Simulation summary

According to GAM, tetragonal ordered NiS0.5Se0.5 [P-4m2] (on the lattice of Pt2SSe) (remark: doubtful) has a magnetization M of 0.06 μ_B/atom. At the B3LYP level, orthorhombic SrS3 [Aea2] (-1.2% biaxial strain in the (001) plane) shows a calculated smallest direct gap of 2.625 eV. At the r²SCAN level, monoclinic Pt3Si4 [C2/m] shows a density of states N(E) averaged over approximately EF ± 0.2 eV of 0.318 states/eV per atom. According to HSE, tetragonal Ta2Pb [I4/mmm] has a ΔHf of 0.24 eV per atom. At the MACE-MPA-0 (machine-learned potential) level, trigonal Fe3Co2Ni [P-3m1] shows a c44 of 68.04 GPa, a ν_VRH of 0.321, a polycrystalline longitudinal sound velocity of 6.015 km s⁻¹, a transverse wave speed cT in a polycrystalline solid of 3.091 km s⁻¹ and a Debye temperature derived from elastic moduli of 454.1 K. According to GW (G0W0 from PBE), trigonal S [P3221] (at 1 GPa) has a calculated energy band gap of 3.36 eV. Experiment gives S (Fddd) at ambient pressure a band gap of 2.65 eV (298 K). According to r²SCAN, tetragonal IrPd4Zn5 [P4/mmm] has a ρ of 11.30 g/cm3, an average distance from each atom to its closest neighbor of 2.609 Å, an a of 3.060 Å, a cell parameter along the c axis of 14.83 Å and a mean bond length between the Ir site and its 8 nearest neighbours of 2.597 Å. At the MVS level, monoclinic KInPo [P21/m] shows a harmonic mean of the directional hole effective masses of 0.147 m_e. According to MS2, cubic Ti2Co6B [Fm-3m] has a magnetization M of 0.33 μ_B/atom. According to DFT-LDA, ZrAl3-type Pd3In [I4/mmm] (+1.5% uniaxial strain along [001], other dimensions held) (remark: doubtful: the average over energy may be far from the value at the Fermi level itself, and can even change the other way) has a density of states N(E) averaged over approximately EF ± 0.2 eV of 0.515 states/eV per atom. According to GFN1-xTB (tight binding), WTiS4 [P-6m2] (remark: doubtful: it relaxed to a cell whose proportions differ from the given one's by over 8%) has a density of states N(E) averaged over approximately EF ± 0.2 eV of 0.691 states/eV per atom, a shear modulus (VRH average) of 23.33 GPa, a polycrystalline Young's modulus (Hill) of 61.95 GPa, a c11 of 167.1 GPa, a c12 of 47.27 GPa and a c13 of 17.18 GPa. According to HSE06+D3, alpha-N [Pa-3] (at 1.5 GPa) (remark: doubtful: the pseudopotential, basis or grid may have caused an error) has an a of 5.202 Å, a ρ of 1.321 g/cm3 and a volumetric strain of -17.48 %. Measurements on N (simple cubic, Pa-3) at ambient pressure find a = 5.67 Å (21 K). Measurements on N2 (α (cubic), Pa-3) at ambient pressure find a density of 1.0265 g/cm³ (low temperature). According to PET-OMAD-S (machine-learned potential), rhombohedral Y4Al3N7 [R3m] has a c44 of 110.3 GPa, a ν_VRH of 0.275, a polycrystalline longitudinal sound velocity of 7.613 km s⁻¹, a transverse wave speed cT in a polycrystalline solid of 4.240 km s⁻¹ and a Debye temperature derived from elastic moduli of 619.4 K. According to HSE, cubic Ba3GeO5 [P-43m] has a ν_VRH of 0.351, a polycrystalline longitudinal sound velocity of 4.506 km s⁻¹, a transverse wave speed cT in a polycrystalline solid of 2.161 km s⁻¹ and a Debye temperature derived from elastic moduli of 270.7 K. According to GGA-PBEsol, tetragonal VFeNi2 [P4/mmm] (+1% biaxial strain in the (001) plane) (remark: doubtful) has a density of states N(E) averaged over approximately EF ± 0.2 eV of 0.822 states/eV per atom, a Fermi-surface average of vF of 1.870 10⁵ m/s, a spin polarization ratio near the Fermi energy of -88.94 %, a maximum local spin moment of 1.565 μ_B, a total energy per atom referenced to zero strain of 1.926 meV/atom and an average in-plane stress (tensile positive) of 2.972 GPa. According to HISS+SOC, tetragonal ordered Cd0.25Hg0.75Te [I-42m] (+1% biaxial strain in the (100) plane) has a calculated smallest direct gap of 0.292 eV, a total energy per atom referenced to zero strain of 1.339 meV/atom and an average in-plane stress (tensile positive) of 0.560 GPa.